Simulation summary

compound  symmetry  method  static k value
K₂Na₃(CN₂)₂(N₃)  C2/m  r²SCAN  9